DFT results

With rev-vdW-DF2, we obtain for Ru(C2H5)Cp(CO)2 adsorbed on Ru(10-15) a minimum Ru-Ru bond length between adsorbate and surface of 2.56 Å, a minimum adsorbate–surface C–Ru distance of 2.05 Å, a minimum adsorbate–surface O–Ru distance of 2.08 Å, a longest intra-adsorbate Ru-C bond length of 2.21 Å, a longest C-C bond length in the adsorbate of 1.52 Å and a longest intra-adsorbate C-O bond length of 1.27 Å.